First-principles data

r2SCAN gives Cl substituting for Al at the Σ5 (310)[001] symmetric tilt grain boundary in θ-CuAl2 (2.2 solute atoms per nm²) (remark: may include another fault beside the boundary) a closest Cl-Al approach of 2.47 Å, a net Bader charge of the Cl solute atom of -1.08 e and an extra boundary-normal displacement of the grains compared with the clean boundary (positive = expansion) of 0.03 Å.